| Formula | System | Functional | Remark | Result |
|---|---|---|---|---|
| a-Ga₂O₃ | O atom (neighbours Ga at 1.83 Å (which has 4 O), Ga at 1.92 Å (3 O), Ga at 1.92 Å (5 O); 3.17 Å from the defect) at an O vacancy (charge +1; the missing O was bonded to 2 Ga; nearest metals Ga at 1.9 Å, Ga at 2.9 Å, Ga at 3.1 Å, Ga at 3.4 Å and Ga at 3.5 Å) | DFT-r2SCAN | a learned potential made the glass; this form is never the stable one in HSE06 | atomic s spin population ρ_s in the PAW sphere 0.009 electrons; on-site p spin magnetisation within the PAW radius 0.058 electrons |
| a-In–Ga–Zn–O with cation ratio In:Ga:Zn = 4:1:1 | In atom (neighbours O at 2.14, 2.18, 2.19, 2.22, 2.24 and 2.38 Å; nearest metal Zn at 3.00 Å; 4.98 Å from the defect) at an O vacancy (charge +1; the missing O was bonded to 2 In and 1 Ga; nearest metals In at 1.5 Å, Ga at 2.6 Å, In at 2.7 Å, Zn at 3.2 Å and In at 4.7 Å) | DFT-r2SCAN | a learned potential made the glass; this form is never the stable one in HSE06 | atomic s spin population ρ_s in the PAW sphere 0.002 electrons; on-site p spin magnetisation within the PAW radius 0.002 electrons; l = 2 spin population in the atom's PAW augmentation sphere 0.001 electrons |
| amorphous Ga-Zn-O with Ga:Zn = 5:1 | Ga atom (neighbours O at 1.81, 1.86, 1.88 and 1.93 Å; nearest metal Zn at 2.93 Å; 4.47 Å from the defect) at an O vacancy (charge +1; the missing O was bonded to 3 Ga; nearest metals Ga at 1.9 Å, Ga at 2.1 Å, Ga at 2.2 Å, Zn at 2.9 Å and Ga at 3.0 Å) | DFT-r2SCAN | a learned potential made the glass; it may ionize in a larger cell; this form is never the stable one in HSE06 | atomic s spin population ρ_s in the PAW sphere 0.008 electrons; on-site p spin magnetisation within the PAW radius 0.005 electrons; l = 2 spin population in the atom's PAW augmentation sphere 0.001 electrons |
| amorphous In-Zn-O with In:Zn = 2:1 | O atom (neighbours Zn at 1.97 Å (which has 4 O), Zn at 2.03 Å (5 O), In at 2.16 Å (6 O), In at 2.17 Å (6 O); 2.36 Å from the defect) at interstitial H (charge 0; as H on metal; nearest metals Zn at 1.8 Å, Zn at 1.9 Å, Zn at 2.4 Å, In at 2.6 Å and In at 2.9 Å) | LAK on r2SCAN geometries | a learned potential made the glass; the structure isn't a minimum in HSE06; this form is never the stable one in HSE06 | atomic s spin population ρ_s in the PAW sphere 0.003 electrons; on-site p spin magnetisation within the PAW radius 0.071 electrons |
| amorphous In-Ga-Zn oxide (In:Ga:Zn = 1:1:2) | In atom (neighbours O at 2.05, 2.05, 2.13, 2.30 and 2.61 Å; nearest metal Zn at 3.15 Å; 6.39 Å from the defect) at an O vacancy holding one H (charge 0; as H on metal; the missing O was bonded to 1 Ga and 2 Zn; nearest metals Ga at 1.8 Å, Zn at 2.1 Å, Zn at 2.7 Å, Zn at 2.8 Å and Zn at 3.7 Å) | LAK on r2SCAN geometries | a learned potential made the glass; it may ionize in a larger cell; this form is never the stable one in HSE06 | atomic s spin population ρ_s in the PAW sphere 0.002 electrons; on-site p spin magnetisation within the PAW radius 0.000 electrons; l = 2 spin population in the atom's PAW augmentation sphere 0.000 electrons |
| a-In–Ga–Zn–O with cation ratio In:Ga:Zn = 1:3:6 | O atom (neighbours Zn at 1.93 Å (which has 4 O), In at 2.14 Å (6 O), In at 2.15 Å (5 O); 5.01 Å from the defect) at an O vacancy holding two H (charge +1; as two H on metals; the missing O was bonded to 4 Zn; nearest metals Zn at 1.8 Å, Zn at 2.1 Å, Zn at 2.5 Å, Zn at 2.8 Å and Ga at 3.4 Å) | LAK on r2SCAN geometries | a learned potential made the glass; the structure isn't a minimum in HSE06; this form is never the stable one in HSE06 | atomic s spin population ρ_s in the PAW sphere 0.003 electrons; on-site p spin magnetisation within the PAW radius 0.145 electrons |
| low-density amorphous InGaZnO₄ (5.53 g/cm³) | Ga atom (neighbours O at 1.83, 1.85 and 1.90 Å; nearest metal Zn at 2.87 Å; 1.69 Å from the defect) with the most spin in its sphere at an O vacancy (charge +1; the missing O was bonded to 1 In, 1 Ga and 1 Zn; nearest metals Ga at 1.7 Å, Zn at 1.9 Å, In at 2.3 Å, Ga at 2.8 Å and Ga at 3.3 Å) | LAK on r2SCAN geometries | a learned potential made the glass; this form is never the stable one in HSE06 | atomic s spin population ρ_s in the PAW sphere 0.085 electrons; on-site p spin magnetisation within the PAW radius 0.098 electrons; l = 2 spin population in the atom's PAW augmentation sphere 0.009 electrons |
| amorphous Ga-Zn-O with Ga:Zn = 2:1 | Zn atom (neighbours O at 1.98, 1.99, 2.12, 2.12 and 2.27 Å; nearest metal Zn at 2.85 Å; 2.8 Å from the defect) at interstitial H (charge 0; as H on metal; nearest metals Zn at 1.7 Å, Ga at 1.9 Å, Ga at 2.6 Å, Zn at 2.8 Å and Ga at 3.4 Å) | DFT-r2SCAN | a learned potential made the glass; the structure isn't a minimum in HSE06; this form is never the stable one in HSE06 | atomic s spin population ρ_s in the PAW sphere -0.001 electrons; on-site p spin magnetisation within the PAW radius -0.001 electrons; l = 2 spin population in the atom's PAW augmentation sphere 0.000 electrons |
| amorphous In-Zn-O with In:Zn = 5:1 | In atom (neighbours O at 2.01, 2.07, 2.08 and 2.13 Å; nearest metal In at 3.19 Å; 2.87 Å from the defect) at an O vacancy (charge +1; the missing O was bonded to 3 In and 1 Zn; nearest metals In at 1.7 Å, Zn at 2.4 Å, In at 2.7 Å, In at 2.9 Å and In at 2.9 Å) | LAK on r2SCAN geometries | a learned potential made the glass; it may ionize in a larger cell; this form is never the stable one in HSE06 | atomic s spin population ρ_s in the PAW sphere 0.005 electrons; on-site p spin magnetisation within the PAW radius -0.002 electrons; l = 2 spin population in the atom's PAW augmentation sphere 0.000 electrons |
| amorphous Ga-Zn-O with Ga:Zn = 1:1 | Ga atom (neighbours O at 1.84, 1.85, 1.89 and 1.92 Å; nearest metal Ga at 3.14 Å; 4.67 Å from the defect) at an O vacancy (charge +1; the missing O was bonded to 2 Ga and 1 Zn; nearest metals Ga at 1.9 Å, Zn at 1.9 Å, Ga at 2.5 Å, Zn at 3.0 Å and Ga at 3.4 Å) | DFT-r2SCAN | a learned potential made the glass; this form is never the stable one in HSE06 | atomic s spin population ρ_s in the PAW sphere 0.001 electrons; on-site p spin magnetisation within the PAW radius 0.002 electrons; l = 2 spin population in the atom's PAW augmentation sphere 0.001 electrons |
| amorphous Ga-Zn-O with Ga:Zn = 1:5 | Zn atom (neighbours O at 1.89, 1.94 and 2.03 Å; nearest metal Zn at 2.83 Å; 1.94 Å from the defect) at an O vacancy (charge +1; the missing O was bonded to 1 Ga and 2 Zn; nearest metals Ga at 1.8 Å, Zn at 1.9 Å, Zn at 2.0 Å, Zn at 3.2 Å and Ga at 3.2 Å) | DFT-r2SCAN | a learned potential made the glass; this form is never the stable one in HSE06 | atomic s spin population ρ_s in the PAW sphere 0.027 electrons; on-site p spin magnetisation within the PAW radius 0.033 electrons; l = 2 spin population in the atom's PAW augmentation sphere 0.009 electrons |
| amorphous In-Ga-O with In:Ga = 1:2 | Ga atom (neighbours O at 1.84, 1.87, 1.88 and 1.89 Å; nearest metal In at 2.95 Å; 4.27 Å from the defect) at an O vacancy (charge +1; the missing O was bonded to 1 In and 2 Ga; nearest metals Ga at 1.5 Å, Ga at 1.9 Å, In at 2.4 Å, Ga at 3.5 Å and Ga at 3.5 Å) | LAK on r2SCAN geometries | a learned potential made the glass; this form is never the stable one in HSE06 | atomic s spin population ρ_s in the PAW sphere 0.006 electrons; on-site p spin magnetisation within the PAW radius 0.007 electrons; l = 2 spin population in the atom's PAW augmentation sphere 0.001 electrons |
| amorphous In-Zn oxide (In:Zn = 1:3) | O atom (neighbours Zn at 1.95 Å (which has 4 O), Zn at 1.99 Å (4 O), Zn at 2.00 Å (4 O), Zn at 2.02 Å (4 O); 2.69 Å from the defect) at interstitial H (charge 0; as H on metal; nearest metals Zn at 1.7 Å, Zn at 2.1 Å, Zn at 2.5 Å, Zn at 2.8 Å and Zn at 3.1 Å) | HSE06 on r2SCAN geometries | a learned potential made the glass; the structure isn't a minimum in HSE06; this form is never the stable one in HSE06 | atomic s spin population ρ_s in the PAW sphere 0.003 electrons; on-site p spin magnetisation within the PAW radius 0.069 electrons |
| a-In–Ga–Zn–O with cation ratio In:Ga:Zn = 10:1:1 | In atom (neighbours O at 2.04, 2.06, 2.07, 2.21 and 2.23 Å; nearest metal In at 3.08 Å; 4.57 Å from the defect) at an O vacancy (charge +1; the missing O was bonded to 3 In; nearest metals In at 1.7 Å, In at 2.2 Å, In at 2.3 Å, In at 3.2 Å and In at 3.6 Å) | HSE06 on r2SCAN geometries | a learned potential made the glass; this form is never the stable one in HSE06 | atomic s spin population ρ_s in the PAW sphere 0.002 electrons; on-site p spin magnetisation within the PAW radius 0.002 electrons; l = 2 spin population in the atom's PAW augmentation sphere 0.001 electrons |
| amorphous Ga-Zn-O with Ga:Zn = 1:2 | O atom (neighbours Ga at 1.84 Å (which has 4 O), Zn at 1.93 Å (3 O), Zn at 2.14 Å (4 O); 2.18 Å from the defect) at an O vacancy holding one H (charge 0; as H on metal; the missing O was bonded to 1 Ga and 2 Zn; nearest metals Ga at 1.8 Å, Zn at 1.9 Å, Zn at 2.1 Å, Zn at 3.0 Å and Ga at 3.4 Å) | LAK on r2SCAN geometries | a learned potential made the glass; this form is never the stable one in HSE06 | atomic s spin population ρ_s in the PAW sphere 0.004 electrons; on-site p spin magnetisation within the PAW radius 0.055 electrons |
| a-In–Ga–Zn–O with cation ratio In:Ga:Zn = 3:1:1 | Zn atom (neighbours O at 1.91, 1.94, 1.98 and 2.15 Å; H at 1.98 Å; nearest metal Zn at 2.82 Å; 1.98 Å from the defect) at an O vacancy holding two H (charge +1; as two H on metals; the missing O was bonded to 1 In and 3 Zn; nearest metals Zn at 2.0 Å, Zn at 2.1 Å, In at 2.2 Å, Zn at 2.8 Å and Zn at 3.3 Å) | LAK on r2SCAN geometries | a learned potential made the glass; the structure isn't a minimum in HSE06; this form is never the stable one in HSE06 | atomic s spin population ρ_s in the PAW sphere -0.011 electrons; on-site p spin magnetisation within the PAW radius -0.006 electrons; l = 2 spin population in the atom's PAW augmentation sphere 0.068 electrons |